Simulation summary

interface between molybdenum(110) and fluorite-type cadmium fluoride (110) | r2SCAN+rVV10 with HSE06 band edges | n-type Schottky barrier height 0.16 eV
HfNi2Si2 on BeTe(001) | r2SCAN with HSE06 band edges (remark: this method failed its lab check) | n-type Schottky barrier height 2.28 eV | p-type Schottky barrier height 0.12 eV
Hf$_3$Si$_2$–cadmium sulfide (000-1) interface | r2SCAN with HSE06 band edges (remark: this method failed a lab check: a barrier's change between two contacts on one III–V crystal; this method failed a lab check: a barrier's change between two nitrides or other such compounds on Si or Ge) | n-type Schottky barrier height 0.46 eV | p-type Schottky barrier height 1.71 eV
interface between ruthenium aluminide (110) and Sr-terminated orthorhombic perovskite-type strontium zirconate (010) | r2SCAN+rVV10 with HSE06 band edges | n-type Schottky barrier height 1.81 eV
1L-WSi$_2$N$_4$/antimony(01-12) | r2SCAN+rVV10 with HSE06 band edges (remark: this method failed a lab check: a barrier's change between two contacts, against spectra) | n-type Schottky barrier height 1.049 eV | p-type Schottky barrier height 1.645 eV
Fm-3m cobalt disilicide (111) on I4$_1$/a calcium molybdate (112) | r2SCAN+rVV10 with HSE06 band edges (remark: this method failed a lab check: a barrier's change between two metals on one substrate) | n-type Schottky barrier height 0.54 eV | p-type Schottky barrier height 4.28 eV
Y3Si5 on Si(001) | r2SCAN with HSE06 band edges (remark: this method failed its lab check) | n-type Schottky barrier height 0.29 eV | p-type Schottky barrier height 0.83 eV
R-3m PtCoO$_2$(0001) on P-6c2 BaTiSi$_3$O$_9$(11-20) | r2SCAN+rVV10 with HSE06 band edges (remark: this method failed a lab check: a barrier's change between two metals on one substrate) | n-type Schottky barrier height 1.80 eV | p-type Schottky barrier height 3.26 eV
Cr3Si on Si(001), with segregated Cl | r2SCAN with HSE06 band edges (remark: this method failed its lab check) | n-type Schottky barrier height 0.57 eV | p-type Schottky barrier height 0.54 eV
ReO3 on CdSe(0001) | r2SCAN with HSE06 band edges (remark: this method failed its lab check) | n-type Schottky barrier height 0.41 eV | p-type Schottky barrier height 1.00 eV
I4/mmm zirconium dihydride (101) on F-43m boron arsenide (111)B | r2SCAN+rVV10 with HSE06 band edges (remark: this method failed a lab check: a barrier's change between two metals on one substrate) | n-type Schottky barrier height 0.97 eV | p-type Schottky barrier height 0.79 eV
1L-α-In$_2$Se$_3$ (tetrahedral indium down)/titanium ditelluride | r2SCAN+rVV10 with HSE06 band edges (remark: this method failed a lab check: a barrier's change between two contacts, against spectra) | n-type Schottky barrier height 0.97 eV | p-type Schottky barrier height 0.567 eV